Simulation summary

- RbTmO2 in R-3m: PBE energy of formation -2.73 eV per atom
- Ba$_2$NNbO$_3$ in Cmcm: r2SCAN theoretical band gap 0.98 eV